Within r²SCAN+rVV10, the reaction Ga* + F* + Zn(C2H5)2(g) → Ga(C2H5)* + ZnF(C2H5)(g) at a top Ga atom (originally bonded to 3 N and 3 F) on GaN(0001) with 75 % F coverage relative to top-layer Ga (1.40 nm² surface cell) (remark: not checked against measurements; the polar slab has an unscreened field) is found to have a reaction energy of the ligand's uptake of -0.50 eV. Within HSE06-D3(BJ)//r²SCAN+rVV10, the reaction Zr(acnac)2* + F* + Hacnac(g) → Zr(acnac)3* + HF(g) (acnac = 4-iminopent-2-en-2-olate) at a top Zr atom (originally bonded to 6 F) on β-ZrF4(100) (1.54 nm² cell) (remark: not checked against measurements; a state may be metastable; crowded by its periodic images) is found to have a reaction energy of the ligand's uptake of 1.19 eV. Within HSE06-D3(BJ)//r²SCAN+rVV10, the reaction Ga(NMe3)* + NMe3(g) → Ga(NMe3)2* at a top Ga atom (originally bonded to 5 F) on GaF<sub>3</sub>(01-12) (5-fold-coordinated site) (2.01 nm² surface cell) (remark: not checked against measurements; a state may be metastable) is found to have a reaction energy of the ligand's uptake of 0.72 eV. Within RPBE//r²SCAN+rVV10, the reaction Cu(PEt3)* + PEt3(g) → Cu(PEt3)2* at a top Cu atom (originally bonded to 4 Cl) on CuCl<sub>2</sub>(001) facet (1.67 nm² surface cell) (remark: not checked against measurements; a lower magnetic state may exist; a state may be metastable; a structure isn't fully relaxed; another spin state is close in energy; includes a change of distant moments; its electronic state is in doubt) is found to have a reaction energy of the ligand's uptake of -0.36 eV. Within RPBE//r²SCAN+rVV10, the reaction Pd(PMe3)* + PMe3(g) → Pd(PMe3)2* at a top Pd atom (originally bonded to 4 Cl) on α-PdCl<sub>2</sub> (110) surface (1.55 nm² surface cell) (remark: not checked against measurements; a state may be metastable) is found to have a reaction energy of the ligand's uptake of -0.78 eV. The reaction AlBr2* + F* + HBr(g) → AlBr3* + HF(g) at a top Al atom (originally bonded to 6 F) on α-AlF3(01-12) at its sixfold site (1.92 nm² cell) was studied in r²SCAN+rVV10 (remark: not checked against measurements; a state may be metastable), where its reaction energy of the ligand's uptake equals 1.90 eV. The reaction Zn(Me2amd)* + F* + H(Me2amd)(g) → Zn(Me2amd)2* + HF(g) (Me2amd = N,N'-dimethylacetamidinate) at the added Zn atom (originally bonded to 5 F) on ZnF2(110) with one added ZnF2 unit (1.65 nm² cell) was studied in r²SCAN+rVV10 (remark: not checked against measurements), where its reaction energy of the ligand's uptake equals -0.33 eV. Within HSE06-D3(BJ)//r²SCAN+rVV10, the reaction Si(SCH3)3* + CH3SH(g) → Si(SCH3)4* + H* (on O) at a top Si atom (originally bonded to 4 O) on a-SiO<sub>2</sub> with free OH at 1.4 per nm² (1.45 nm² surface cell) (remark: not checked against measurements; a state is an ion pair, not a neutral adsorbed molecule; a state may be metastable; one patch of a glass that a learned potential made; the site is in a strained three-membered ring; the surface is metastable, as it has a lower form) is found to have a reaction energy of the ligand's uptake of -0.06 eV.